| formula | space group | case | method | result |
|---|---|---|---|---|
| Pb3(SeO3)2I2 | C2/c | - | DFT (r2SCAN) | highest polar longitudinal optical phonon frequency 825 cm^-1 |
| AgMg2GaS4 | I-42m | temp. 600 K | DFT (r2SCAN) | lattice heat conductivity 1.6 W/mK; isotopically pure κph 1.6 W/mK; phonon thermal conductivity κph in grains of size 100 nm 1.2 W/mK; lattice thermal diffusivity 0.87 mm²/s; constant-volume heat capacity 1.82 MJ/(m³ K); Cv-weighted anharmonic phonon linewidth as % of frequency 4.8 |
| LiMn(CO3)2 | P-1 | - | r²SCAN+U | phonon cut-off frequency ν_max 1608 cm^-1; highest long-wavelength LO phonon frequency ωLO 1605 cm^-1; mean phonon frequency 577 cm^-1; first-moment Debye temperature 1106 K; largest gap in the phonon spectrum 225 cm^-1; zero-point energy correction 107.3 meV/atom |
| Na5Gd4Si4O16F | I-4 | - | DFT (r2SCAN) | vibrational free energy F_vib at T = 50 K 70 meV/atom; vibrational free energy F_vib at T = 100 K 69 meV/atom; vibrational free energy F_vib at T = 200 K 58 meV/atom; vibrational free energy F_vib at T = 298 K 41 meV/atom; vibrational free energy F_vib at T = 600 K -49 meV/atom; vibrational free energy F_vib at T = 1000 K -223 meV/atom |
| Sr4CoO6 | R-3c | - | r²SCAN+U and HSE06 | highest polar longitudinal optical phonon frequency 564 cm^-1 |
| GeSbF5 | P1 | - | r²SCAN and r²SCAN+rVV10 | n for E ∥ (θ = 22° from z, φ = 177° from x) 1.616; n for E ∥ (θ = 72° from z, φ = −40° from x) 1.702; n for E ∥ (θ = 77° from z, φ = 54° from x) 1.710 |
| La7GdO12 | I212121 | temp. 300 K | DFT (r2SCAN) | lattice thermal conductivity along the a axis 6.0 W/mK; phonon thermal conductivity along b 5.9 W/mK; phonon thermal conductivity parallel to c 5.8 W/mK |
| c-boron nitride | - | - | DFT (r2SCAN) | specific heat capacity at room temperature 0.649 J g⁻¹ K⁻¹ |
| SrMnF6 | R-3 | - | hybrid DFT (HSE06) | optical dielectric constant 2.30; refraction index 1.52; Δn 0.015; below-gap reflectance 0.042; optical polarizability 8.36 Å³ per formula unit |
| SrMgH4 | Cmc21 | - | DFT (r2SCAN) | root-mean-square displacement of Sr along one axis at 0 K 0.047 Å; root-mean-square displacement of Mg along one axis at 0 K 0.058 Å; root-mean-square displacement of H along one axis at 0 K 0.147 Å |
| CsIO3 | R3m | electrons | r²SCAN + spin-orbit coupling | peak relaxation-time-normalized power factor at room temperature 3.5 ×10¹⁰ W/(m K² s); peak relaxation-time-normalized power factor at 600 K 13 ×10¹⁰ W/(m K² s); peak relaxation-time-normalized power factor at 900 K 28 ×10¹⁰ W/(m K² s) |
| TlTbTe2 | R-3m | - | hybrid DFT (HSE06) | relaxation-time-normalized electrical conductivity of the undoped crystal parallel to the a axis at 600 K 0.00088 ×10¹⁸ per Ω m s; relaxation-time-normalized electrical conductivity of the undoped crystal parallel to the a axis at 900 K 0.031 ×10¹⁸ per Ω m s; intrinsic c-axis conductivity per unit relaxation time (σc/τ) at T = 600 K 0.00088 ×10¹⁸ per Ω m s; intrinsic c-axis conductivity per unit relaxation time (σc/τ) at T = 900 K 0.031 ×10¹⁸ per Ω m s |